DFT results

r²SCAN run on AgPtO3 (Fd-3m) finished: reflectivity (450 nm) = 29 %, reflectivity (550 nm) = 19 %, reflectivity (633 nm) = 15 %, reflectivity (650 nm) = 15 %
r²SCAN run on rhombohedral Mg3RuO6 (R-3) finished: 4d-projected electron count per Ru site in the occupied bands = 5.4, E_F-referenced center of mass of the occupied Ru 4d partial DOS = -4.92 eV, 2p-projected electron count per O site in the occupied bands = 5.1, E_F-referenced center of mass of the occupied O 2p partial DOS = -2.77 eV
r²SCAN run on tetragonal SrYGa2 (P4/mmm) finished: V/N = 25.8 A^3/atom
r²SCAN+U+rVV10 run on trigonal HgInVI6 (P312) finished: minimum V–I interatomic distance = 2.86 Å, minimum In–I interatomic distance = 2.93 Å, minimum Hg–I interatomic distance = 3.21 Å